Calculated properties

[r2SCAN+SOC] Pt5Se6Te4 [#156], +2.25% uniaxial strain along [11-20], other dimensions held: density of states within about 0.4 eV of the Fermi energy = 0.322 states/eV per atom
[SCAN+rVV10] SnPbSi2 [#160] (remark: doubtful: it includes the strain energy of another functional's geometry): enthalpy of formation = 0.3 eV atom⁻¹
[PET-OMAD-S (machine-learned potential)] InAl5As3Sb3 [#156], -1.5% biaxial strain in the (11-20) plane: cell volume per atom = 26 Å³/atom
[mBEEF] SrInSnH [#156]: cell volume per atom = 25 Å³/atom